RbKCl$_{2}$F$_{8}$ (I$\bar{4}$) by DFT-r2SCAN → average volume per atom 16.4 A^3/atom
CuN$_{4}$H$_{12}$I$_{4}$ (C2/m) by r2SCAN+U+rVV10 → average volume per atom 14.9 A^3/atom